First-principles data

Experiment gives Ga0.6Al0.4Sb (alloy, F-43m) a band gap of 1.16 eV (300 K, cast ingot, p-type 8.6e17 to 2.8e18 cm-3, optical). Within DD-r2SCANH, ordered Ga<sub>0.6</sub>Al<sub>0.4</sub>Sb (R3m) is found to have a calculated E<sub>g</sub>^dir of 0.946 eV. AuMgPtSc (F-43m) was studied in DFT-LDA, where its V/N equals 16.6 A^3/atom. Al<sub>3</sub>BP<sub>3</sub>Sb (P3m1) was studied in DFT (PBEsol), where its V/N equals 19.9 A^3/atom. Within PET-OMat-S (machine-learned potential), sodium lanthanum sulfide (R-3m) is found to have a V/N of 25.8 A^3/atom. Within hybrid DFT (HSE06), GePb<sub>3</sub>Si<sub>2</sub> (Cm) is found to have a density of states within about 0.4 eV of the Fermi energy of 0.070 states/eV per atom. AgTiZr (I4mm) was studied in DFT (PBEsol), where its bulk modulus equals 118 GPa. Within hybrid DFT (HSE06), ordered PdSi<sub>0.75</sub>Ge<sub>0.25</sub> (Pm) is found to have a V/N of 15.0 A^3/atom. RbCrS2 (R3m) (+1% biaxial strain in the (10-10) plane) was studied in DFT-LDA, where its net magnetic moment μ equals 0.75 μB per atom.